Calculations on Hf on Y's site next to a vacancy of Y in cubic Y2O3 in Ia-3 (in the lowest form on its migration path) with DFT (r2SCAN) (remark: a rival form or path lies close; not checked against measurements) yield an algebraically smallest eigenvalue of P_ij, the elastic dipole tensor, in the -2 charge state with E_F at the valence-band edge (positive if the crystal expands) of -3.8 eV, an elastic dipole tensor, middle principal component, q = -2, E_F at VBM, positive if the defect expands the lattice of 0.6 eV and a highest elastic dipole principal value for the defect with charge -2, Fermi level at the top of the valence band (expansion positive) of 8.8 eV. With DD-r2SCAN, we obtain for interstitial Zn in BN in F-43m (in the lowest form on its migration path) (remark: not checked against measurements) a lowest principal elastic dipole moment at charge 0 (positive sign: defect expands the lattice) of 38.9 eV, a P_2 (q = 0), elastic dipole tensor eigenvalue with P_1 ≤ P_2 ≤ P_3 (positive for expansion) of 44.4 eV and an elastic dipole tensor, max. principal value (q = 0, > 0 for expansion) of 74.9 eV. Calculations on Rh on Ga's site in zinc-blende GaAs in F-43m (in its lowest form at each charge) with DFT (r2SCAN) (remark: the spin is unsure) yield a lowest principal elastic dipole moment at charge 0 (positive sign: defect expands the lattice) of -4.5 eV, a P_2 (q = 0), elastic dipole tensor eigenvalue with P_1 ≤ P_2 ≤ P_3 (positive for expansion) of 0.7 eV and an elastic dipole tensor, max. principal value (q = 0, > 0 for expansion) of 0.7 eV. With hybrid DFT (HSE06), we obtain for H_{i}–Ca_{La} in rhombohedral LaAlO3 (in its lowest form at each charge) (remark: rough, as the host's stress is far from linear; the pair may not be bound; not checked against measurements) an algebraically smallest eigenvalue of P_ij, the elastic dipole tensor, in the -2 charge state with E_F at the valence-band edge (positive if the crystal expands) of -4.8 eV, an elastic dipole tensor, middle principal component, q = -2, E_F at VBM, positive if the defect expands the lattice of 10.8 eV and a highest elastic dipole principal value for the defect with charge -2, Fermi level at the top of the valence band (expansion positive) of 13.4 eV.